Calculated properties

Titanium-site sodium (Na_Ti) in cubic perovskite strontium titanate was studied in r2SCAN, where its nearest-neighbour Na–O distance, charge state +1 equals 2.11 Å and its off-centre displacement of the Na atom at charge +1 equals 0.24 Å.